## ScAlCTe (Pna21, orthorhombic)
r2SCAN, for one domain at 0 K results
magnitude of d_33 along [001]: 6.5 pC/N